Computed values

| Compound | Method | Binding energy [meV/Å²] | Spacing [Å] | Interface dipole [eV] |
|---|---|---|---|---|
| PtSSe/PtSe2 heterobilayer | r²SCAN+rVV10 | 14.9 | 3.44 | -0.0168 |